Simulation summary

Crystal	Symmetry	Case	Method	Result
Rh3CuGa4	P4/mmm	-	DFT (r2SCAN)	unit-cell edge length a 3.003 Å; lattice constant c 11.97 Å; density 10.01 g/cc; average nearest-neighbor distance ⟨d_NN⟩ 2.593 Å; avg. distance from Cu to its 8 NNs 2.571 Å
Pt2TiPdSiGe	P4mm	-	DFT (r2SCAN)	unit-cell edge length a 3.841 Å; lattice constant c 6.364 Å; density 11.41 g/cc; average nearest-neighbor distance ⟨d_NN⟩ 2.464 Å; nearest-neighbor distance averaged over Pd atoms 2.387 Å; nearest-neighbor distance averaged over Ti atoms 2.499 Å
Ge3Si2C	P3m1	-	DFT (r2SCAN)	unit-cell edge length a 3.717 Å; lattice constant c 9.177 Å
CaIn₂LaRh₄	P-6m2, #187	-	DFT (r2SCAN)	unit-cell edge length a 4.550 Å; lattice constant c 9.108 Å
AgSe2NbO7	Cmcm	Bi substituting for Se, 1 in 8	r²SCAN+D3(BJ)	unit-cell edge length a 10.79 Å; b lattice parameter 7.777 Å; lattice constant c 7.300 Å; mean distance between the dopant and its 3 nearest neighbours 2.151 Å; per-atom volume change ΔV/V_0 0.549 %
L12 Rh₃Ta	Pm-3m, #221	point defect Na_Ta, 1 out of 8	DFT (r2SCAN)	unit-cell edge length a 3.866 Å; mean distance between the dopant and its 12 nearest neighbours 2.783 Å; per-atom volume change ΔV/V_0 0.209 %
Zr6CN2	P-31m	-	DFT (r2SCAN)	unit-cell edge length a 5.712 Å; lattice constant c 5.322 Å; density 6.485 g/cc; average nearest-neighbor distance ⟨d_NN⟩ 2.285 Å; separation of the closest pair of atoms 2.283 Å
Cd₂SSe	P-1, #2	point defect P_Se (site 2 of 2), 1 out of 9	DFT (PBEsol)	unit-cell edge length a 3.890 Å; b lattice parameter 7.807 Å; lattice constant c 8.699 Å; mean distance between the dopant and its 6 nearest neighbours 2.690 Å; per-atom volume change ΔV/V_0 -0.185 %
F₆HgNaRb₂	Fm-3m, #225	point defect In_Hg, 1 out of 4	DFT (r2SCAN)	unit-cell edge length a 8.748 Å; mean distance between the dopant and its 6 nearest neighbours 2.082 Å; per-atom volume change ΔV/V_0 -0.938 %
Br₅Cs₂Li₃	C2/m, #12	-	hybrid DFT (HSE06)	unit-cell edge length a 15.78 Å; b lattice parameter 4.392 Å; lattice constant c 10.15 Å; density 3.572 g/cc; average nearest-neighbor distance ⟨d_NN⟩ 2.759 Å; β (conventional cell) 114.9 degrees
Ca4MgIn3	R-3m	Ag substituting for Mg, 1 in 4	DFT (r2SCAN)	unit-cell edge length a 5.436 Å; lattice constant c 26.66 Å; mean distance between the dopant and its 14 nearest neighbours 3.516 Å; per-atom volume change ΔV/V_0 -1.104 %
B₄CoFe₇	Amm2, #38	point defect Mn_Fe (site 2 of 5), 1 out of 21	DFT (r2SCAN)	unit-cell edge length a 7.194 Å; b lattice parameter 4.220 Å; lattice constant c 7.203 Å; mean distance between the dopant and its 15 nearest neighbours 2.503 Å; per-atom volume change ΔV/V_0 0.442 %